Calculated properties

1. bare W(110) slab, surface W atom (bonded to H and 10 W, and to Si of the adsorbate; 0.1 Å above the adsorbate-free surface's top heavy atom; one of 6 alike) beside intact adsorbed trisilylamine, coverage 0.88 per nm²: r²SCAN on r²SCAN+rVV10 geometries (remark: partly dissociated, with a bond stretched by over 18%; at best metastable, as a reacted form is lower) Bader charge on W in the ground state 0.17 e, Bader atomic charge q(W) in the core-hole final state, hole charge counted -0.47 e, range of initial-state W 4f7/2 core-level shifts among like atoms (max − min) 0.22 eV